Computed values

We ran r²SCAN+SOC on the (110) facet of ZrNb2Mo (space group P4/mmm) (6.8 Å thin film) and found that its density of states within about 0.2 eV of the Fermi level is 1.183 states/eV per atom.
We ran mBEEF on a freestanding sheet of NbSn2S6 (space group P-31m) (2-layer) and found that its density of states within about 0.2 eV of the Fermi level is 0.200 states/eV per atom.
When the (100) facet of Ru3CoAl4 (space group I4/mmm) (10.4 Å thin film) is calculated with vdW-DF-cx, the density of states within about 0.2 eV of the Fermi level is 0.904 states/eV per atom.
We ran HSE06 hybrid DFT on the (100) surface of CuO (space group I4/m) (6.8 Å film) and found that its density of states within about 0.2 eV of the Fermi level is 0.448 states/eV per atom.